Formula; Symmetry; System; Method; Result
tetragonal Ba2Se3; I41md; chlorine-on-selenium substitution (ClSe) (5-fold site), 1 in 18; DFT (r2SCAN); substitution energy E_sub -1.39 eV
monoclinic NiAu2Zn2; C2/m; (0 0 1) surface plane, 15.9 Å film; DFT (r2SCAN); vacuum work function 4.44 eV